Computed values

one additional H atom incorporated in an amorphous Pd80Si20 matrix, in one cell, at the highest saddle of the easiest endless path, with nearby atoms Pd 1.70, Pd 1.71, Pd 1.81 Å away, without zero-point energy; r²SCAN (remark: this method missed its lab check on diffusion barriers; for H in metallic glasses such barriers are mostly above the measured ones; a learned potential made the glass); activation energy Qp for permeation from gaseous H2 on a per-atom basis 0.22 eV; activation energy for diffusion 0.37 eV
cubic aluminum arsenide, point defect Ag_Al; HSE; shortest Ag–As bond length, q = -2 2.51 Å; magnitude of the Ag displacement from its lattice site for defect charge -2 0.06 Å